DFT results

Crystal; Theory; Remark; log10 of the desorption rate constant in s⁻¹ at 200 °C; log10 of the desorption rate constant in s⁻¹ at 300 °C; log10 of the desorption rate constant in s⁻¹ at 400 °C
BHI₂ adsorbate on Mo(110); detailed balance with unit sticking on r²SCAN+rVV10//rev-vdW-DF2; "the same calculation in rev-vdW-DF2 missed its lab check on binding energies; some starts fell apart, so it may be short-lived"; 0.9; 3.6; 5.4